Computed values

Calculations on an orthorhombic Sr-Zn-Ga compound SrZnGa2(010) slab (space group No. 63) (film thickness 10.6 Å) with DFT-HSE06 yield a work function φ of 2.69 eV.

Calculations on a (110) slab of tetragonal nickel tantalum oxide (NiTaO4) (space group No. 109) (film thickness 4.6 Å) with DFT-HSE06 yield a largest local magnetic moment (spin contribution) of 0.992 Bohr magnetons.

Calculations on tetragonal Co-Zn-Al compound Co2ZnAl3 (space group No. 123) with MVS yield a magnetic moment of 0.20 μB per atom.

With DFT-r2SCAN, we obtain for the neutral Ga vacancy (V_Ga) (4-fold site) in rhombohedral Ga2NAs (space group No. 160) (28-atom simulation cell, with respect to the elemental phases) a formation energy of 1.05 eV.